Task: estimate the MACE-MPA-0+D3(BJ) (machine-learned potential) result for ordered In0.5Ga0.5S0.5Se0.5 in P3m1 ((0001) plane strained biaxially by +3.6%, remaining dimensions unchanged) (remark: without LO-TO splitting).
Answer: highest Γ-point phonon frequency 273 cm^-1

Task: estimate the optB88-vdW result for Cu6GaPb in Pmm2 (-3% uniaxial strain along [100], other dimensions held).
Answer: electronic density of states near the Fermi level (within about 0.2 eV) 0.285 states/eV per atom, energy difference ΔE with respect to the unstrained lattice 7.605 meV per atom and uniaxial stress (+ tensile, − compressive) -5.800 GPa

Task: estimate the SevenNet-0 (machine-learned potential) result for ordered Cd0.5Mg0.5Ga2O4 in F-43m (+1% isotropic strain within the (001) plane).
Answer: energy difference ΔE with respect to the unstrained lattice 1.013 meV per atom and average in-plane stress (σ_xx + σ_yy)/2 (tensile > 0) 1.408 GPa

Task: estimate the r2SCAN meta-GGA result for Cd3ZnS4 in Cm.
Answer: m_e* 0.17 m0

Task: estimate the GGA-PBEsol result for N1 S1 Ta2 in Amm2 (+2.4% uniaxial strain parallel to [010]).
Answer: calculated E_gap 0.00 eV

Q: What does GGA-PBEsol give for Mg2CdZnSe4 in P4/mmm (-2.25% biaxial strain in the (110) plane) (remark: doubtful)?
A: The electronic density of states near the Fermi level (within about 0.2 eV) is 0.112 states/eV per atom.

Q: What does r²SCAN+rVV10 give for CuCo2Ge2 (copper cobalt germanide) in Pmma?
A: The electronic density of states near the Fermi level (within about 0.2 eV) is 0.414 states/eV per atom, the spin polarization ratio near the Fermi energy is -0.61 % and the largest atomic spin magnetic moment is 0.833 Bohr magnetons.

Task: estimate the r2SCAN meta-GGA result for In3Ga2AlAs6 (indium gallium aluminum arsenide) in Cm.
Answer: m_e* 0.04 m0

Task: estimate the r2SCAN meta-GGA result for LiSi2 (lithium silicide) in I4/mcm.
Answer: volume 14.0 Å3/atom

Q: What does GGA-PBE give for B2 In1 P3 in P3m1?
A: The electronic density of states near the Fermi level (within about 0.2 eV) is 0.226 states/eV per atom.

Task: estimate the GW (G0W0 from PBEsol) result for B1 N2 Sc1 in P3m1.
Answer: calculated lowest direct bandgap 3.229 eV

Q: What does GLLB-SC give for Cs2NaYCl6 (cesium sodium yttrium chloride) in Fm-3m (under 1.5 GPa pressure)?
A: The m_e* is 1.21 m0.